First-principles data

According to r2SCAN, monoclinic Lu$_{2}$Sc$_{2}$HfN$_{4}$ (No. 8) has a mean distance from Sc to its 5 nearest neighbours of 2.301 Å and a mean distance from Lu to its 5 nearest neighbours of 2.322 Å.